First-principles data

1. gaseous GaMe3(PH3), name: trimethyl(phosphine)gallium: ωB97X-D3(BJ) centre-to-ligand Ga–C distance 1.989 Å, internuclear separation R(Ga–P) 2.593 Å, C-Ga-C bond angle 118 °, angle subtended at Ga by C and P 97 °